HISS run on F on O's site in amorphous In-Ga-Zn oxide (In:Ga:Zn = 1:2:1), at an O site originally bonded to Ga at 1.95 Å, Ga at 1.98 Å, Zn at 2.03 Å, In at 2.16 Å, Fermi level at the conduction band minimum, against ½F2 and ½O2 (remark: a learned potential made the glass; not checked against measurements; one site in one model; includes a lasting rearrangement of the glass) finished: defect formation energy, q = +1 = -0.43 eV
ωB97M-V//r2SCAN+rVV10 run on atomic H adsorbed on fluorinated α-Al2O3(0001), with 15.3 bridging F per nm², 0.73 adsorbates per nm² (remark: not checked against measurements) finished: adsorption energy E_ads (negative = exothermic) = 0.01 eV, energy of adsorption from half an isolated H2 molecule = 2.37 eV
DFT-r2SCAN run on ferroelectric orthorhombic HfO2, Si–vacancy complex (Si_Hf–V_O), minimum-energy configuration at every charge state (remark: not checked against measurements) finished: lowest of the three principal elastic dipole components, charge +2, Fermi level pinned to the VBM (positive = lattice dilation) = -11.9 eV, second-largest principal value of the elastic dipole tensor Pij at q = +2 with the Fermi level at the valence band edge (positive sign for expansion) = -3.4 eV, largest eigenvalue of the defect force-dipole tensor at charge +2, with the Fermi level at the valence band edge (positive when the defect expands the lattice) = 4.2 eV
r2SCAN+rVV10 run on bare Ge(100), with buckled dimers (p(2×2)), surface Ge atom (bonded to 3 Ge, and to C of the adsorbate; 0.6 Å below the adsorbate-free surface's top heavy atom) beside reacted Mo(CO)6 (split into C5MoO5 (on Ge) and CO (on Ge)), coverage 0.78 per nm² (remark: other products may be lower) finished: smallest bonded Ge–Ge distance = 2.48 Å, length of the longest germanium–germanium bond = 2.60 Å, Ge–C bond length to the adsorbate = 1.97 Å